rVV10 predicts that VMoSTe3 (P3m1) (on the lattice of WMoSTe3) has a largest spin moment on one atom of 0.897 μB.
SevenNet-l3i5 (machine-learned potential) predicts that CaTaNb2O6 (Amm2) has a volume of 12.9 Å³/atom.